First-principles data

## a-Ti0.50(Si,Ge)0.50/Si0.5Ge0.5 interface with S replacing Si in the amorphous film (site 1, neighboring 3 Ge and 1 Si, wide sample 1)
r²SCAN results
dopant-induced volume change: 1.10 Å³
residual ΔE after dopant removal: 0.00067 eV
magnitude of the residual volume change ΔV_res after dopant removal: 0.19 Å³

## Se-on-Si defect in atomic layer 3 (site 1, next to 4 Si atoms) of the Si/amorphous Ti0.50Si0.50 junction, wide sample 7
r²SCAN results
remark: the film changed
dopant-induced volume change: -2.98 Å³
residual ΔE after dopant removal: -0.22 eV
magnitude of the residual volume change ΔV_res after dopant removal: 19 Å³

## S for Si in the film (site 2, with 5 Ti and 3 Si as neighbours) at a contact of amorphous Ti0.50Si0.50 on Si, sample 1
r²SCAN results
dopant-induced volume change: 5.08 Å³
residual ΔE after dopant removal: 0.00037 eV
magnitude of the residual volume change ΔV_res after dopant removal: 0.027 Å³

## phosphorus interstitial at site 1 (1 Ti, 2 Ge and 4 Si neighbours) in an amorphous Ti0.50(Si,Ge)0.50 contact layer on Si0.5Ge0.5 (sample 14)
r²SCAN results
dopant-induced volume change: 11.6 Å³
residual ΔE after dopant removal: 0.00040 eV
magnitude of the residual volume change ΔV_res after dopant removal: 0.10 Å³

## B-doped a-Ti0.50Ge0.50/Ge contact sample 1 (dopant on Ge site 1, layer 1, coordination: 1 Ti + 4 Ge)
r²SCAN results
dopant-induced volume change: -16.1 Å³
residual ΔE after dopant removal: 5e-05 eV
magnitude of the residual volume change ΔV_res after dopant removal: 0.26 Å³

## phosphorus dopant replacing silicon at site 4 of atomic plane 3 (coordinated by 4 Si) at the interface between silicon and amorphous Ti0.50Si0.50, sample 14
r²SCAN results
dopant-induced volume change: 1.59 Å³
residual ΔE after dopant removal: 0.00031 eV
magnitude of the residual volume change ΔV_res after dopant removal: 0.0080 Å³

## boron dopant replacing silicon at site 2 of atomic plane 3 (coordinated by 4 Si) at the interface between silicon and amorphous Ni0.50Si0.50, sample 3
r²SCAN results
dopant-induced volume change: -12.3 Å³
residual ΔE after dopant removal: 0.00051 eV
magnitude of the residual volume change ΔV_res after dopant removal: 0.27 Å³

## As for Si in the film (site 11, with 8 Ti and 1 Si as neighbours) at a contact of amorphous Ti0.50Si0.50 on Si, sample 14
r²SCAN results
dopant-induced volume change: 0.884 Å³
residual ΔE after dopant removal: -0.00022 eV
magnitude of the residual volume change ΔV_res after dopant removal: 0.070 Å³

## Sb_Si in the film at the a-Ti0.50(Si,Ge)0.50/Si0.5Ge0.5 interface (sample 17, site 3, neighbors: 3 Ti, 1 Ge, 2 Si)
r²SCAN results
dopant-induced volume change: 0.451 Å³
residual ΔE after dopant removal: 0.00031 eV
magnitude of the residual volume change ΔV_res after dopant removal: 0.39 Å³

## substitutional C on Si site 2 (2 Ge and 2 Si neighbors) in layer 3 of the a-Ti0.62(Si,Ge)0.38/Si0.5Ge0.5 interface (sample 1)
r²SCAN results
dopant-induced volume change: -15.7 Å³
residual ΔE after dopant removal: 0.00034 eV
magnitude of the residual volume change ΔV_res after dopant removal: 0.11 Å³

## a-Ti0.62(Si,Ge)0.38/Si0.5Ge0.5 (contact sample 2, dopant: Al on Ge, plane 3, site 4, NN: 3 Ge, 1 Si)
r²SCAN results
dopant-induced volume change: -1.35 Å³
residual ΔE after dopant removal: 0.0013 eV
magnitude of the residual volume change ΔV_res after dopant removal: 0.24 Å³

## tin dopant replacing silicon at site 3 of atomic plane 4 (coordinated by 4 Si) at the interface between silicon and amorphous Mo0.33Si0.67, sample 2
r²SCAN results
dopant-induced volume change: 7.69 Å³
residual ΔE after dopant removal: 6e-05 eV
magnitude of the residual volume change ΔV_res after dopant removal: 0.16 Å³

## selenium dopant replacing silicon at site 1 of atomic plane 2 (coordinated by 4 Si) at the interface between silicon and amorphous Pt0.50Si0.50, sample 1
r²SCAN results
dopant-induced volume change: 3.86 Å³
residual ΔE after dopant removal: 0.0020 eV
magnitude of the residual volume change ΔV_res after dopant removal: 0.10 Å³

## B for Si in plane 3 (site 1, with 4 Si as neighbours) at a contact of amorphous Ti0.50Si0.50 on Si, sample 5
r²SCAN results
dopant-induced volume change: -10.4 Å³
residual ΔE after dopant removal: 0.00055 eV
magnitude of the residual volume change ΔV_res after dopant removal: 0.096 Å³

## substitutional Sb on Si site 9 (6 Ti and 3 Si neighbors) in the film of the amorphous Ti0.50Si0.50/Si contact (sample 1)
r²SCAN results
dopant-induced volume change: 8.47 Å³
residual ΔE after dopant removal: 0.00032 eV
magnitude of the residual volume change ΔV_res after dopant removal: 0.011 Å³

## substitutional As on Si site 2 (2 Ge and 2 Si neighbors) in layer 2 of the a-Ti0.50(Si,Ge)0.50/Si0.5Ge0.5 interface (sample 12)
r²SCAN results
dopant-induced volume change: 3.70 Å³
residual ΔE after dopant removal: 0.0013 eV
magnitude of the residual volume change ΔV_res after dopant removal: 0.23 Å³

## Ga-doped a-Ti0.50Si0.50/Si contact sample 15 (dopant on Si site 3, layer 1, coordination: 2 Ti + 3 Si)
r²SCAN results
dopant-induced volume change: 0.352 Å³
residual ΔE after dopant removal: -0.00015 eV
magnitude of the residual volume change ΔV_res after dopant removal: 0.086 Å³

## Se for Ge in plane 4 (site 5, with 1 Ge and 3 Si as neighbours) at a contact of amorphous Ti0.50(Si,Ge)0.50 on Si0.5Ge0.5, wide sample 3
r²SCAN results
dopant-induced volume change: -7.80 Å³
residual ΔE after dopant removal: 0.00 eV
magnitude of the residual volume change ΔV_res after dopant removal: 0.049 Å³

## substitutional B on Si site 1 (2 Ge and 2 Si neighbors) in layer 1 of the a-Ti0.33(Si,Ge)0.67/Si0.5Ge0.5 interface (sample 2)
r²SCAN results
dopant-induced volume change: -10.1 Å³
residual ΔE after dopant removal: -0.00087 eV
magnitude of the residual volume change ΔV_res after dopant removal: 0.12 Å³

## Ga for Si in plane 1 (site 2, with 1 Ti, 2 Ge and 2 Si as neighbours) at a contact of amorphous Ti0.33(Si,Ge)0.67 on Si0.5Ge0.5, sample 2
r²SCAN results
dopant-induced volume change: 1.93 Å³
residual ΔE after dopant removal: 9e-05 eV
magnitude of the residual volume change ΔV_res after dopant removal: 0.052 Å³

## As for Si in plane 2 (site 4, with 4 Si as neighbours) at a contact of amorphous Pt0.50Si0.50 on Si, sample 2
r²SCAN results
dopant-induced volume change: 3.62 Å³
residual ΔE after dopant removal: 0.00065 eV
magnitude of the residual volume change ΔV_res after dopant removal: 0.27 Å³

## substitutional C on Si site 12 (8 Ti and 1 Si neighbors) in the film of the amorphous Ti0.50Si0.50/Si contact (sample 18)
r²SCAN results
dopant-induced volume change: -29.4 Å³
residual ΔE after dopant removal: 0.00026 eV
magnitude of the residual volume change ΔV_res after dopant removal: 0.14 Å³

## antimony dopant replacing silicon at site 1 of atomic plane 2 (coordinated by 4 Si) at the interface between silicon and amorphous Mo0.33Si0.67, sample 4
r²SCAN results
dopant-induced volume change: 8.33 Å³
residual ΔE after dopant removal: 0.00067 eV
magnitude of the residual volume change ΔV_res after dopant removal: 0.18 Å³

## arsenic dopant replacing silicon at site 1 of atomic plane 2 (coordinated by 4 Si) at the interface between silicon and amorphous Co0.50Si0.50, sample 4
r²SCAN results
dopant-induced volume change: 2.42 Å³
residual ΔE after dopant removal: -0.022 eV
magnitude of the residual volume change ΔV_res after dopant removal: 0.69 Å³